Calculated properties

1. monoclinic BaScTe₃ in C2/m, No. 12: PET-OMat-S (machine-learned potential) (remark: doubtful: it relaxed to a cell whose proportions differ from the given one's by over 8%) mean atomic volume 39 Å³/atom
2. tetragonal Pt₃ZnGa₂ in P4/mmm, No. 123: PBEsol (remark: without LO-TO splitting) highest phonon wavenumber at q = 0 (without LO–TO splitting) 197 cm-1
3. monoclinic BaInGe in C2/m, No. 12: PBEsol ΔHf -0.6 eV per atom
4. trigonal Ge₅Si in P3m1, No. 156, under uniaxial strain of -0.8% in the [0001] direction: r2SCAN0 (remark: doubtful: the run may have ended in a false, metastable or unconverged electronic or spin state) calculated lowest direct band-gap energy E_dir 1.806 eV
5. tetragonal Co₂PdAl₃ in P4/mmm, No. 123: AM05+SOC electronic DOS in a window of about ±0.2 eV centered on the Fermi energy 0.381 states/eV per atom
6. tetragonal ZrTiPt₂Si₂ in P4̄m2, No. 115, biaxial ε∥ = -3%, (001) plane: HSE06 calculated energy gap 1.5 eV
7. tetragonal Ba₂Al₂O₅ in I4̄2m, No. 121: r2SCAN+D3(BJ) effective mass of electrons 0.58 m_0
8. MnHg3Se4 in P-42m: LDA (remark: doubtful: it includes the strain energy of another functional's geometry) ΔHf -0.1 eV per atom
9. orthorhombic MgYGaSn in Pmmm, No. 47: PBEsol K0 63 GPa
10. monoclinic Au₂CaSnSe₂Te₂ in C2, No. 5: PBEsol hole conductivity effective mass (directional harmonic mean) 0.499 m_0, Voigt–Reuss–Hill shear modulus 8.85 GPa, Young's modulus E in the Hill approximation 23.17 GPa, VRH Poisson's ratio 0.308, longitudinal wave velocity of the polycrystalline aggregate 2.139 km/s, transverse wave speed cT in a polycrystalline solid 1.126 km/s
11. Sc2HfN3 in I4/mmm: SevenNet-l3i5 (machine-learned potential) mean atomic volume 12 Å³/atom
12. cubic RbCs₂P in Fm3̄m, No. 225: PBEsol ΔHf -0.1 eV per atom